Simulation summary

1. CSe2 (P42/mnm), at 1 GPa: LDA (remark: without LO-TO splitting) highest-frequency Γ mode without LO–TO splitting 1300 1/cm
2. CuAl3P2Se2 (P-4m2): PBEsol+U+SOC (remark: without LO-TO splitting) highest-frequency Γ mode without LO–TO splitting 447 1/cm
3. Ti3TaCd2C2 (P3m1): PET-MAD-S 1.6 (machine-learned potential) (remark: without LO-TO splitting) highest-frequency Γ mode without LO–TO splitting 660 1/cm
4. LiLuNiGe (F-43m): MACE-MPA-0 (machine-learned potential) (remark: without LO-TO splitting) highest-frequency Γ mode without LO–TO splitting 442 1/cm